Computed values

Compound & Space group & Theory & Result \\
\hline
CaScSe₂ & R3̄m & DFT-r2SCAN & electrons per atom (filled shells, Sc 3d) 1.9; band centre from the Fermi level (filled shells, Sc 3d) -3.22 eV; electrons per atom (filled shells, Se 4p) 5.1; band centre from the Fermi level (filled shells, Se 4p) -4.79 eV \\
Sr₂RuN₃ & C2/c & DFT-r2SCAN & calculated band gap 0.00 eV \\
La₂Be₂SiO₇ & P4̄2₁m & r2SCAN shifted to the HSE06 gap & onset of direct absorption at 1 per μm 6.66 eV; calculated onset above band gap 0.09 eV; onset of direct absorption at 10 per μm 7.02 eV; direct absorption at 589 nm 0.00 per μm; efficiency of an ideal solar cell 0.5 μm thick by direct absorption 0.0 % \\
Y4NiCu3 & Pmm2 & DFT-r2SCAN & reflectance (450 nm) 48 %; reflectance (550 nm) 58 %; reflectance (633 nm) 59 %; reflectance (650 nm) 59 % \\